Calculations on interstitial Al in wurtzite GaN [P63mc] (charge +1) with HSE yield a distance from Al to N (the 3 nearest N) of 1.92 Å, a distance from Al to N (the 4th nearest N) of 1.99 Å and a distance from Al to Ga (the nearest Ga) of 2.21 Å.